Calculated properties

formula; space group; theory; theoretical lowest direct bandgap [eV]
Y3AlSb4; R3m; LAK; 1.419